DFT-r2SCAN gives MgPt₂ (No. 227) (in the MgNi₂ lattice) a K0 of 623 GPa. SevenNet-l3i5 (machine-learned potential) predicts that Zr₅C₄O (No. 166) has a K0 of 216 GPa. DFT (LDA) gives SiAs (R3m) a K0 of 39 GPa. SevenNet-0 (machine-learned potential) gives BaHSI (No. 186) a K0 of 14 GPa.